DFT results

When Ga2CaSr2As4 in C2/m is calculated with rMGGAC, the calculated band gap is 0.61 eV.